Computed values

r2SCAN+rVV10 predicts that polar orthorhombic (Pca21) Hf0.5Zr0.5O2 with Ca on 3.12% of the cation sites, compensating vacancies on 1.56% of the O sites and uncompensated vacancies on 3.12% of the O sites (stress-free, one quasi-random Zr16Hf15CaO61 cell) has an effective coordination number of O of 3.4 and an average bond distance of O to its bonded neighbors of 2.137 angstrom. rev-vdW-DF2 predicts that one gallium atom incorporated on the aluminum sublattice in the outermost plane of the aluminum-terminated (110) face of Al3Ta has a vertical position of Ga above the clean surface's outermost atoms of -0.04 angstrom, an off-centre displacement of the gallium atom of 0.04 angstrom, a d_min(Ga–Al) of 2.61 angstrom, a d_min(Ga–Ta) of 2.81 angstrom, a Bader effective charge of Ga of -0.85 e and a maximum host-atom displacement of 0.02 angstrom. detailed balance with unit sticking on r2SCAN+rVV10//rev-vdW-DF2 gives RuF3/Ru(0001) (remark: the same calculation in rev-vdW-DF2 missed its lab check on binding energies; some starts fell apart, so it may be short-lived) a common logarithm of the desorption rate coefficient k_des in s⁻¹ at 200 °C of -28.4, a common logarithm of the desorption rate coefficient k_des in s⁻¹ at 300 °C of -20.2 and a common logarithm of the desorption rate coefficient k_des in s⁻¹ at 400 °C of -14.4. harmonic transition-state theory on RPBE//rev-vdW-DF2 gives the reaction CH3CHC* → CH2CHC* + H* on Si-terminated ZrSi2(021) (axes c < a < b) a 200 °C forward rate constant, log10(k/s⁻¹) of 0.4, a 300 °C forward rate constant, log10(k/s⁻¹) of 2.5, a 400 °C forward rate constant, log10(k/s⁻¹) of 4.0 and a log10 of the reverse rate coefficient in s⁻¹ per surface site at 300 °C, for unit coverages of the reacting species of 1.0. transition-state theory on HSE06-D3(BJ) on r2SCAN+rVV10 geometries predicts that one molecule of H2O on a freestanding graphene monolayer missing one six-membered ring, with one hydrogen atom on each of the 6 pore-edge atoms (remark: not checked against measurements; rough, by a factor of ten or more; no tunnelling) has a log₁₀ of the per-pore translocation rate in s⁻¹ from gas at 25 °C and 1 bar of -14.8 and a log₁₀ of the per-pore translocation rate in s⁻¹ from gas at 400 °C and 1 bar of -3.8. LAK on r2SCAN geometries gives an O atom (bonded to 1 Ga and 2 Zn; 2.93 Å from the defect) at an O vacancy (charge +2; the missing O was bonded to 1 Ga and 3 Zn; nearest metals Zn at 2.1 Å, Zn at 2.2 Å, Zn at 2.3 Å, Ga at 2.4 Å and Zn at 3.5 Å) in a-GaZnO (Ga:Zn = 1:5) (remark: such values missed their lab check; a learned potential made the glass; includes a lasting rearrangement of the glass) a ¹⁷O quadrupole coupling constant (C_Q) of 4.70 MHz. PBEsol ΔSCF on r2SCAN+rVV10 geometries gives a Cl atom (in Cl2HHfO; bonded to Hf, and to Hf of the surface) of the adsorbed product of the step O-HfCl3* + H2O → O-HfCl2(OH)* + HCl (earlier: HfCl4 binds at O-H and loses Cl as HCl) on hydroxylated m-HfO2(-111) slab with 2.3 singly coordinated and 2.3 bridge-bonded OH groups per nm² of surface (θ = 0.76 nm⁻²) (remark: not checked against measurements; the product may have lower forms) a Cl 2p3/2 core-level shift (CLS) from the line of Cl bound to Hf in gas-phase HfCl4 of -2.45 eV. LDA gives Hf0.5Zr0.5O2 in the polar orthorhombic Pca2_1 structure with Y replacing 6.25% of the cations and O vacancies on 1.56% (compensating) and 1.56% (uncompensated) of the O sites (at zero stress, single quasirandom Hf15Zr15Y2O62 supercell without domain walls, tensor axes: 1 long axis, 3 along P (P = 0 in fluorite)) (remark: not checked against measurements) a C44 of 84 GPa, a C55 of 84 GPa and a C66 of 121 GPa. r2SCAN on HSE06 geometries predicts that interstitial O in wurtzite GaN in P63mc (charge -1, spin 1/2, about Cs symmetry, nucleus: Ga with 4 N at 1.95 to 1.99 Å, 4.31 Å from the atom with the most spin, mean of 2 alike) (remark: this charge is never the stable one) has a ⁶⁹Ga quadrupole coupling constant of 12.9 MHz and a Voronoi spin population of the atom of 0.002 electrons. rev-vdW-DF2 gives surface decomposition of SiF3I* to SiF3* + I* on the Si termination of Mo3Si(110) (remark: this method missed its lab check) an activation energy (Ea) relative to the adsorbed reactant state of 0.17 eV and an ETS − E(gas-phase reactant) of -0.33 eV. DD-RSH-CAM predicts that the Ag interstitial in rutile titania has an Ag–O nearest-neighbour bond length for charge +3 of 1.89 angstrom and an Ag–O nearest-neighbour bond length for charge +1 of 2.10 angstrom. r²SCAN predicts that an O atom (bonded to 2 In and 1 Ga; 2.75 Å from the defect) at interstitial H (charge -1; as H on metal; nearest metals Ga at 1.7 Å, In at 2.0 Å, In at 2.7 Å, Ga at 3.1 Å and Ga at 3.1 Å) in melt-quenched amorphous InGaZnO4 (quench rate 270 K/ps) (remark: such values missed their lab check; a learned potential made the glass; usually not the lowest form at this charge) has a ¹⁷O quadrupole coupling constant (C_Q) of 4.89 MHz and a η (EFG) of 0.59.